Calculated properties

At the r2SCAN+rVV10 level, ZrSnO3 (R-3, #148) shows a vibrational free energy (50 K) of 58 meV/atom, a vibrational free energy (100 K) of 56 meV/atom, a vibrational free energy (200 K) of 44 meV/atom, a vibrational free energy (298 K) of 24 meV/atom, a vibrational free energy (600 K) of -73 meV/atom and a vibrational free energy (1000 K) of -259 meV/atom. According to r²SCAN, fergusonite HoNbO4 has a vibrational free energy (50 K) of 68 meV/atom, a vibrational free energy (100 K) of 66 meV/atom, a vibrational free energy (200 K) of 57 meV/atom, a vibrational free energy (298 K) of 40 meV/atom, a vibrational free energy (600 K) of -47 meV/atom and a vibrational free energy (1000 K) of -217 meV/atom. At the r²SCAN level, CsCl-type IrGa shows a vibrational free energy (50 K) of 27 meV/atom, a vibrational free energy (100 K) of 23 meV/atom, a vibrational free energy (200 K) of 3 meV/atom, a vibrational free energy (298 K) of -29 meV/atom, a vibrational free energy (600 K) of -170 meV/atom and a vibrational free energy (1000 K) of -416 meV/atom. According to r2SCAN+rVV10, SrSn4Se8 (R-3m, #166) has a vibrational free energy (50 K) of 21 meV/atom, a vibrational free energy (100 K) of 14 meV/atom, a vibrational free energy (200 K) of -13 meV/atom, a vibrational free energy (298 K) of -51 meV/atom, a vibrational free energy (600 K) of -213 meV/atom and a vibrational free energy (1000 K) of -488 meV/atom. At the r²SCAN level, cubic RuSe2 shows a vibrational free energy (50 K) of 38 meV/atom, a vibrational free energy (100 K) of 36 meV/atom, a vibrational free energy (200 K) of 23 meV/atom, a vibrational free energy (298 K) of 0.0 meV/atom, a vibrational free energy (600 K) of -114 meV/atom and a vibrational free energy (1000 K) of -325 meV/atom. According to r²SCAN, CdPt3O6 (Cmmm, #65) has a vibrational free energy (50 K) of 71 meV/atom, a vibrational free energy (100 K) of 69 meV/atom, a vibrational free energy (200 K) of 61 meV/atom, a vibrational free energy (298 K) of 45 meV/atom, a vibrational free energy (600 K) of -39 meV/atom and a vibrational free energy (1000 K) of -204 meV/atom. At the r2SCAN+U level, MnNb2O6 (Pbcn) shows a vibrational free energy (50 K) of 68 meV/atom, a vibrational free energy (100 K) of 67 meV/atom, a vibrational free energy (200 K) of 59 meV/atom, a vibrational free energy (298 K) of 43 meV/atom, a vibrational free energy (600 K) of -40 meV/atom and a vibrational free energy (1000 K) of -205 meV/atom. At the r²SCAN level, YPt2B (P6_222, #180) shows a vibrational free energy (50 K) of 41 meV/atom, a vibrational free energy (100 K) of 37 meV/atom, a vibrational free energy (200 K) of 17 meV/atom, a vibrational free energy (298 K) of -13 meV/atom, a vibrational free energy (600 K) of -144 meV/atom and a vibrational free energy (1000 K) of -376 meV/atom. At the r²SCAN level, Zr5Sb4 (P6_3/mcm, #193) shows a vibrational free energy (50 K) of 25 meV/atom, a vibrational free energy (100 K) of 21 meV/atom, a vibrational free energy (200 K) of -1 meV/atom, a vibrational free energy (298 K) of -34 meV/atom, a vibrational free energy (600 K) of -180 meV/atom and a vibrational free energy (1000 K) of -433 meV/atom. According to r²SCAN, SrCrO4 (I41/a) has a vibrational free energy (50 K) of 71 meV/atom, a vibrational free energy (100 K) of 69 meV/atom, a vibrational free energy (200 K) of 58 meV/atom, a vibrational free energy (298 K) of 39 meV/atom, a vibrational free energy (600 K) of -55 meV/atom and a vibrational free energy (1000 K) of -233 meV/atom. At the r2SCAN+rVV10 level, HgCd2Te3 (Cc) shows a vibrational free energy (50 K) of 15 meV/atom, a vibrational free energy (100 K) of 5 meV/atom, a vibrational free energy (200 K) of -29 meV/atom, a vibrational free energy (298 K) of -76 meV/atom, a vibrational free energy (600 K) of -262 meV/atom and a vibrational free energy (1000 K) of -569 meV/atom. At the r²SCAN level, LiBC (P6_3/mmc, #194) shows a vibrational free energy (50 K) of 118 meV/atom, a vibrational free energy (100 K) of 118 meV/atom, a vibrational free energy (200 K) of 116 meV/atom, a vibrational free energy (298 K) of 110 meV/atom, a vibrational free energy (600 K) of 64 meV/atom and a vibrational free energy (1000 K) of -44 meV/atom. At the r2SCAN+rVV10 level, Y2Ti2O5Te2 (I4/mmm, #139) shows a vibrational free energy (50 K) of 52 meV/atom, a vibrational free energy (100 K) of 49 meV/atom, a vibrational free energy (200 K) of 36 meV/atom, a vibrational free energy (298 K) of 14 meV/atom, a vibrational free energy (600 K) of -91 meV/atom and a vibrational free energy (1000 K) of -288 meV/atom. According to r²SCAN, TlCu2O2 (Imma, #74) has a vibrational free energy (50 K) of 46 meV/atom, a vibrational free energy (100 K) of 41 meV/atom, a vibrational free energy (200 K) of 22 meV/atom, a vibrational free energy (298 K) of -6 meV/atom, a vibrational free energy (600 K) of -132 meV/atom and a vibrational free energy (1000 K) of -356 meV/atom. According to r2SCAN+U, Na3CoO3 (P-1, #2) has a vibrational free energy (50 K) of 53 meV/atom, a vibrational free energy (100 K) of 51 meV/atom, a vibrational free energy (200 K) of 40 meV/atom, a vibrational free energy (298 K) of 20 meV/atom, a vibrational free energy (600 K) of -80 meV/atom and a vibrational free energy (1000 K) of -269 meV/atom. At the r2SCAN+rVV10 level, AgSn2As3 (Cc, #9) shows a vibrational free energy (50 K) of 25 meV/atom, a vibrational free energy (100 K) of 18 meV/atom, a vibrational free energy (200 K) of -7 meV/atom, a vibrational free energy (298 K) of -43 meV/atom, a vibrational free energy (600 K) of -198 meV/atom and a vibrational free energy (1000 K) of -463 meV/atom. According to r2SCAN+rVV10, herzenbergite (SnS) has a vibrational free energy (50 K) of 27 meV/atom, a vibrational free energy (100 K) of 21 meV/atom, a vibrational free energy (200 K) of -2 meV/atom, a vibrational free energy (298 K) of -37 meV/atom, a vibrational free energy (600 K) of -185 meV/atom and a vibrational free energy (1000 K) of -442 meV/atom. At the r2SCAN+rVV10 level, Au3F8 (P2_1/c, #14) shows a vibrational free energy (50 K) of 49 meV/atom, a vibrational free energy (100 K) of 45 meV/atom, a vibrational free energy (200 K) of 28 meV/atom, a vibrational free energy (298 K) of 3 meV/atom, a vibrational free energy (600 K) of -114 meV/atom and a vibrational free energy (1000 K) of -327 meV/atom. At the r2SCAN+rVV10 level, Rb2CoS2 (Ibam, #72) shows a vibrational free energy (50 K) of 26 meV/atom, a vibrational free energy (100 K) of 20 meV/atom, a vibrational free energy (200 K) of -4 meV/atom, a vibrational free energy (298 K) of -39 meV/atom, a vibrational free energy (600 K) of -191 meV/atom and a vibrational free energy (1000 K) of -452 meV/atom. At the r²SCAN level, Y2O2(SO4) (C2/c, #15) shows a vibrational free energy (50 K) of 83 meV/atom, a vibrational free energy (100 K) of 81 meV/atom, a vibrational free energy (200 K) of 73 meV/atom, a vibrational free energy (298 K) of 58 meV/atom, a vibrational free energy (600 K) of -21 meV/atom and a vibrational free energy (1000 K) of -178 meV/atom. At the r²SCAN level, CrSi2 (Fddd, #70) shows a vibrational free energy (50 K) of 61 meV/atom, a vibrational free energy (100 K) of 60 meV/atom, a vibrational free energy (200 K) of 54 meV/atom, a vibrational free energy (298 K) of 40 meV/atom, a vibrational free energy (600 K) of -40 meV/atom and a vibrational free energy (1000 K) of -203 meV/atom. At the r²SCAN level, Ag3SbS4 (Pmn21) shows a vibrational free energy (50 K) of 27 meV/atom, a vibrational free energy (100 K) of 20 meV/atom, a vibrational free energy (200 K) of -6 meV/atom, a vibrational free energy (298 K) of -43 meV/atom, a vibrational free energy (600 K) of -199 meV/atom and a vibrational free energy (1000 K) of -466 meV/atom. According to r²SCAN, Na5Co2S4Br (I4mm, #107) has a vibrational free energy (50 K) of 32 meV/atom, a vibrational free energy (100 K) of 28 meV/atom, a vibrational free energy (200 K) of 9 meV/atom, a vibrational free energy (298 K) of -20 meV/atom, a vibrational free energy (600 K) of -153 meV/atom and a vibrational free energy (1000 K) of -389 meV/atom. According to r²SCAN, Na4Sn2Si3O12 (R-3c) has a vibrational free energy (50 K) of 76 meV/atom, a vibrational free energy (100 K) of 74 meV/atom, a vibrational free energy (200 K) of 64 meV/atom, a vibrational free energy (298 K) of 48 meV/atom, a vibrational free energy (600 K) of -38 meV/atom and a vibrational free energy (1000 K) of -206 meV/atom. According to r2SCAN+U, CoMn2SiO4 (Cm, #8) has a vibrational free energy (50 K) of 66 meV/atom, a vibrational free energy (100 K) of 64 meV/atom, a vibrational free energy (200 K) of 54 meV/atom, a vibrational free energy (298 K) of 35 meV/atom, a vibrational free energy (600 K) of -58 meV/atom and a vibrational free energy (1000 K) of -236 meV/atom. At the r2SCAN+rVV10 level, TlLuSe2 (R-3m, #166) shows a vibrational free energy (50 K) of 17 meV/atom, a vibrational free energy (100 K) of 9 meV/atom, a vibrational free energy (200 K) of -22 meV/atom, a vibrational free energy (298 K) of -64 meV/atom, a vibrational free energy (600 K) of -239 meV/atom and a vibrational free energy (1000 K) of -532 meV/atom. According to r²SCAN, Tl6TeO12 (R-3, #148) has a vibrational free energy (50 K) of 54 meV/atom, a vibrational free energy (100 K) of 51 meV/atom, a vibrational free energy (200 K) of 38 meV/atom, a vibrational free energy (298 K) of 16 meV/atom, a vibrational free energy (600 K) of -90 meV/atom and a vibrational free energy (1000 K) of -287 meV/atom. At the r²SCAN level, SrSF (Cmce) shows a vibrational free energy (50 K) of 36 meV/atom, a vibrational free energy (100 K) of 33 meV/atom, a vibrational free energy (200 K) of 17 meV/atom, a vibrational free energy (298 K) of -10 meV/atom, a vibrational free energy (600 K) of -133 meV/atom and a vibrational free energy (1000 K) of -356 meV/atom. At the r²SCAN level, BaHfS3 (Pnma, #62) shows a vibrational free energy (50 K) of 30 meV/atom, a vibrational free energy (100 K) of 26 meV/atom, a vibrational free energy (200 K) of 4 meV/atom, a vibrational free energy (298 K) of -28 meV/atom, a vibrational free energy (600 K) of -169 meV/atom and a vibrational free energy (1000 K) of -415 meV/atom. According to r²SCAN, Gd6IrO12 (R-3, #148) has a vibrational free energy (50 K) of 57 meV/atom, a vibrational free energy (100 K) of 55 meV/atom, a vibrational free energy (200 K) of 44 meV/atom, a vibrational free energy (298 K) of 25 meV/atom, a vibrational free energy (600 K) of -72 meV/atom and a vibrational free energy (1000 K) of -257 meV/atom. According to r²SCAN, Y6RuO12 (R-3) has a vibrational free energy (50 K) of 60 meV/atom, a vibrational free energy (100 K) of 59 meV/atom, a vibrational free energy (200 K) of 50 meV/atom, a vibrational free energy (298 K) of 32 meV/atom, a vibrational free energy (600 K) of -57 meV/atom and a vibrational free energy (1000 K) of -233 meV/atom. According to r²SCAN, RbH2PO2 (Pnma, #62) has a vibrational free energy (50 K) of 126 meV/atom, a vibrational free energy (100 K) of 122 meV/atom, a vibrational free energy (200 K) of 106 meV/atom, a vibrational free energy (298 K) of 84 meV/atom, a vibrational free energy (600 K) of -11 meV/atom and a vibrational free energy (1000 K) of -182 meV/atom.